DFT results

r²SCAN+rVV10 gives a surface Hf atom (bonded to 6 O, and to 2 F of the adsorbate; 0.8 Å below the adsorbate-free surface's top heavy atom) beside the adsorbed product of the step WF5* → WF4* + F* (earlier: WF6 dissociates at its bond to F) on clean m-HfO2(-111) (coverage = 0.76/nm2) (remark: the product may have lower forms) a Hf-O bond length (min) of 2.08 angstrom, a d_max(Hf–O) of 2.33 angstrom, a min. Hf-F bond length (F in adsorbate) of 2.17 angstrom and a max. Hf-F bond length (substrate-adsorbate) of 2.53 angstrom.